Compound; System; Theory; Remark; log10(R_Cu(111)/R_SiO2) for uptake at 150 °C; log10(R_Cu(111)/R_SiO2) for uptake at 250 °C
Cu(111) (clean) vs. a-SiO2 (4.1 OH nm⁻²); "initial uptake of tris(dimethylamino)silane after the inhibitor (dimethylamino)trimethylsilane (100 Pa; a full layer wherever it stays), precursor at 10 Pa"; transition-state theory on r²SCAN+rVV10 (no better than guessing on published processes); "this method missed its lab check on sticking probabilities; first steps on ideal surfaces, not a film's selectivity; one patch of a glass that a learned potential made; the slab has a lower form; this approach missed its lab check on selectivity; uptake on Cu(111) may be too high; uptake on SiO2 is rough"; 27.5; 23.7